Computed values

Calculations on GaBNP (P3m1) (at 2 GPa) with r2SCANh yield a calculated band gap of 1.40 eV.

Calculations on CaAg<sub>2</sub>Te<sub>2</sub> (P-3m1) with r2SCAN50 yield a calculated band gap of 4.12 eV.

With LDA (VWN), we obtain for RuIr<sub>3</sub> (P4/mmm) (on the lattice of FeIr3) a calculated band gap of 0.00 eV.

With PBEsol+D3, we obtain for Na<sub>4</sub>Br<sub>2</sub>IClF<sub>4</sub> (Amm2) a calculated band gap of 1.83 eV.

Calculations on rhombohedral Sb<sub>2</sub>Te<sub>3</sub> (+0.8% uniaxial strain along [1-100]) with HSE06+D3(BJ) (remark: doubtful: the gap is so narrow that the bands may be crossed or inverted) yield a calculated band gap of 0.13 eV. Experimentally, unstrained Sb2Te3 (tetradymite, R-3m) has a band gap of 0.3 eV (298 K).

Calculations on GaAl<sub>4</sub>As<sub>2</sub>N<sub>3</sub> (C2) (on the lattice of GaAl4P2N3) with HSE06 yield a calculated band gap of 1.69 eV.

Calculations on Sr2AlNbO6 (Fm-3m) (+4.5% uniaxial strain along [111], other dimensions held) with M08-HX yield a calculated band gap of 7.43 eV.

Calculations on AsAlNP (P222<sub>1</sub>) with LDA yield a calculated band gap of 0.00 eV.

With PBEsol, we obtain for GeSiC2 (R3m) a calculated band gap of 1.33 eV.

With AM05, we obtain for ZnInGaSe<sub>3</sub>Te (P1) a calculated band gap of 1.04 eV.

With LDA, we obtain for ordered GaAlTe<sub>1.5</sub>S<sub>1.5</sub> (Cm) a calculated band gap of 0.90 eV.

Calculations on Cu<sub>3</sub>O (P-31m) (at 3 GPa) with HISS (remark: doubtful) yield a calculated band gap of 0.73 eV.

Calculations on Ir<sub>2</sub>CuAl<sub>4</sub> (R-3m) with HISS yield a calculated band gap of 0.00 eV.

With rSCAN, we obtain for cubic SrSi<sub>2</sub> a calculated band gap of 0.00 eV. In experiments on it, the band gap is 0.04 eV (SrSi2 type, thermal gap from carrier density at 180-300 K, Hall carrier density).

Calculations on Sc2SbAsO6 (R3m) with DSH yield a calculated band gap of 6.22 eV.

Calculations on CaPbCdO<sub>2</sub>ICl (Cm) with DD-RSH-CAM yield a calculated band gap of 4.77 eV.